{"formula": "the transition state in the aqueous cleavage of the Y-O bond of Y(OH)2(H2O)-OY(OH)2(H2O) (a cluster model of Y2O3) by OH⁻", "case": "3 further explicit waters, etchant at 1 mol/L, hydrolysis; at this point: Y-O breaks", "xc": "ωB97M-V/SMD//B3LYP-D4", "Y-O Wiberg bond order (bond to the leaving group)": 0.06, "intrinsic atomic orbital charge on the central Y [e]": 1.45, "intrinsic atomic orbital charge on the leaving O [e]": -0.90}
{"formula": "fourth transition state in the aqueous cleavage of the Y-O bond of YCl2(H2O)-OY(OH)2(H2O) (a cluster model of Y2O3) by HF2⁻", "case": "3 further explicit waters, etchant at 1 mol/L, a path on which the metal first binds the new group; at this point: Y-O breaks", "xc": "ωB97M-V/SMD//B3LYP-D4", "Y-O Wiberg bond order (bond to the leaving group)": 0.06, "intrinsic atomic orbital charge on the central Y [e]": 1.30, "intrinsic atomic orbital charge on the leaving O [e]": -0.70}
{"formula": "third transition state in the aqueous cleavage of the Y-O bond of YCl2(H2O)-OY(OH)2(H2O) (a cluster model of Y2O3) by H2O2 (keeping its O-O bond)", "case": "3 further explicit waters, etchant at 1 mol/L, a path on which the metal first binds the new group; at this point: 2 H transfers", "xc": "ωB97M-V/SMD//B3LYP-D4", "Y-O Wiberg bond order (bond to the leaving group)": 0.23, "intrinsic atomic orbital charge on the central Y [e]": 1.19, "intrinsic atomic orbital charge on the leaving O [e]": -0.68}
{"formula": "third transition state for cleavage of the Y–O bond in the Y₂O₃ cluster model YF₂(H₂O)-OY(OH)₂(H₂O) by HF₂⁻ in aqueous solution", "case": "3 further explicit waters, etchant at 1 mol/L, a path on which the metal first binds the new group; at this point: Y-O breaks", "xc": "ωB97M-V/SMD//B3LYP-D4", "Y-O Wiberg bond order (bond to the leaving group)": 0.08, "intrinsic atomic orbital charge on the central Y [e]": 1.55, "intrinsic atomic orbital charge on the leaving O [e]": -0.85}
{"formula": "fifth transition state in the aqueous cleavage of the Y-O bond of Y(OH)2(H2O)-OY(OH)2(H2O) (a cluster model of Y2O3) by H3PO4", "case": "3 further explicit waters, etchant at 1 mol/L, a path on which the metal first binds the new group; at this point: Y-O breaks", "xc": "ωB97M-V/SMD//B3LYP-D4", "Y-O Wiberg bond order (bond to the leaving group)": 0.09, "intrinsic atomic orbital charge on the central Y [e]": 1.59, "intrinsic atomic orbital charge on the leaving O [e]": -0.86}